DFT results

crystal, symmetry, functional, remark, maximum zone-center phonon frequency (no LO-TO splitting) [cm⁻¹]
GaAl2P2Sb, I-4m2, r2SCAN, without LO-TO splitting, 423